β-Si₃N₄(0001) terminated with 6.0 NH₂ and 6.0 NH groups per nm², reaction N-W(NtBu)2(NMe2)* + N2H4 → N-W(NtBu)2(NHNH2)* + HNMe2 (co-reactant's ligand exchange; following N-H* + W(NtBu)2(NMe2)2 → N-W(NtBu)2(NMe2)* + HNMe2; the grafted W is bonded to one NH of the surface), simulation box cross-sectional area: 1.50 nm2 | transition-state theory on r²SCAN+rVV10 (remark: this method missed its lab check on barriers) | log10(k/s⁻¹) from the adsorbed state at 100 °C: 0.8 | log10(k/s⁻¹) from the adsorbed state at 200 °C: 3.3 | log10(k/s⁻¹) from the adsorbed state at 300 °C: 4.9 | log10(k/s⁻¹) from the adsorbed state at 400 °C: 6.0
bare InP(110), band of the symmetric Mo-O stretch of O bonded to In and Mo (one mode per cell) at the reacting site after the step MoO2Cl2 → MoO2Cl* + Cl*, computational cell 1.5 nm² in area | rev-vdW-DF2 (remark: the product may have lower forms) | ω_harm: 877 cm-1
CH₂ on the dmpd-covered Ru(0001) surface (1.3 dmpd nm⁻²), 1.59 nm² cell, dmpd: 2,4-dimethylpentadienyl | optB88-vdW//rev-vdW-DF2 (remark: the same calculation in rev-vdW-DF2 missed its lab check on clean surfaces; the clean surface's cell may differ in width) | change in E_ads with respect to the pristine surface (positive = less strongly bound): 0.00 eV
amorphous gallium zinc oxide with an atomic Ga:Zn ratio of 1:5, O vacancy holding one H (charge 0; as H on metal; the missing O was bonded to 1 Ga and 2 Zn; nearest metals Ga at 1.8 Å, Zn at 1.9 Å, Zn at 1.9 Å, Zn at 3.2 Å and Zn at 3.3 Å) | DFT (r2SCAN) (remark: not checked against measurements; a learned potential made the glass; it may ionize in a larger cell; this form is never the stable one in HSE06) | standard deviation of the full EPR spectrum due to In, Ga and H hyperfine splittings: 134.6 mT | rms EPR linewidth ΔB_rms (whole pattern, In, Ga and H hyperfine structure, top-contributing nucleus left out): 3.2 mT | spin participation ratio (as a fraction of a cell of about 150 atoms): 0.030
the reaction HI* → H* + I* on Mo(110) precovered with 2.3 (Cp) per nm², 1.75 nm² cell | harmonic transition-state theory on RPBE//rev-vdW-DF2 (remark: the saddle is mainly another motion than the bond's breaking) | 200 °C forward rate constant, log10(k/s⁻¹): 12.2 | 300 °C forward rate constant, log10(k/s⁻¹): 12.4 | 400 °C forward rate constant, log10(k/s⁻¹): 12.4 | log₁₀(k_−1/s⁻¹), reverse step, per site with θ = 1 for each reacting adsorbate, T = 300 °C: -8.3
HfSiO4 (I41/amd), Si on Hf's site next to a vacancy of O, charge +1, spin 1/2, about Cs symmetry, nucleus: O with 1 Si at 1.63 Å and 2 Hf at 2.09 to 2.31 Å, 3.27 Å from the atom with the most spin, mean of 2 alike | r²SCAN on HSE06 geometries (remark: this charge is never the stable one; the sign means little, as η is near 1) | e²qQ/h for ¹⁷O: -2.73 MHz
reaction Rh(Me-amd)(CO)2* → Rh(CH3NC(CH3)NCH2)(CO)2* + H* on Rh(111) precovered with 10.2 H per nm², 1.57 nm² cell, Me-amd: N,N'-dimethylacetamidinate | RPBE//rev-vdW-DF2 | apparent activation barrier, referenced to the gas-phase reactant: -0.11 eV | ΔETS relative to the clean surface (gas-phase reference for both): 0.45 eV
iridium (Fm-3m), step along [1-10] on the (110) surface, non-reconstructed (5 5 -1) vicinal slab, 1 ML step height, 9.6 Å terrace width | r²SCAN+rVV10 on rescaled PBEsol geometries (remark: rough, as it depends on the slab's thickness; such dipoles came out smaller than the few measured ones) | dipole moment per step-edge period μ_step (positive for a work function decrease): -0.057 D
non-crystalline InGaZnO₄, reaction Zn-O + H2 → Zn-H + H-O of one molecule with one Zn-O bond, attack at Zn in 5-fold O coordination, breaking a typical 2.05 Å bond to O, which has 2 In and 2 Zn nearest neighbors and bond angles of 94°, 101° and 118° with that bond | rev-vdW-DF2 on r²SCAN+rVV10 geometries (remark: the same calculation in r2SCAN+rVV10 missed its lab check on reaction energies; a learned potential made the glass; other bonds change too; the search is unsure in glasses with a metal; reducing the cations instead may be far more favourable) | reaction energy relative to the gas-phase molecule and the pristine glass (negative = exothermic): 1.23 eV
amorphous gallium zinc oxide with an atomic Ga:Zn ratio of 5:1, O atom (neighbours Ga at 1.87 Å (which has 5 O), Zn at 1.93 Å (4 O), Zn at 2.10 Å (4 O); 2.51 Å from the defect) at an O vacancy holding two H (charge +1; as two H on metals; the missing O was bonded to 2 Ga and 1 Zn; nearest metals Ga at 1.8 Å, Ga at 2.2 Å, Zn at 2.3 Å, Ga at 2.9 Å and Ga at 3.2 Å) | LAK on r²SCAN geometries (remark: a learned potential made the glass; the structure isn't a minimum in HSE06; this form is never the stable one in HSE06) | oxygen-17 isotropic hyperfine coupling (HFC): -16.8 MHz | principal ¹⁷O hyperfine coupling constant of smallest magnitude: -5.2 MHz | intermediate-magnitude ¹⁷O A-tensor principal component: -5.3 MHz | ¹⁷O hyperfine coupling Azz (largest-magnitude principal value): -40.0 MHz
Al₇BN₈ (Cm), Re_B center, ordered phase of the alloy | r²SCAN with HSE06 band edges (remark: spin-orbit coupling matters here, and is left out; less sure for a partly filled d or f shell; the host's gap may be too narrow) | charge-state transition level (-/2-) referenced to the VBM: 4.58 eV | charge-state transition level (-/2-) under the CBM: 0.51 eV
cubic Y2O3 (Ia-3), Si on Y's site next to interstitial H, charge +2, C1 symmetry, local vibrational mode: the 2nd highest of 7, a bend or wag of H across its bond to O | DFT (r2SCAN) | harmonic vibrational wavenumber: 958 cm-1 | harmonic vibrational frequency with ¹⁸O substituted for ¹⁶O at an O site 0.99 Å from the defect H atom: 955 cm-1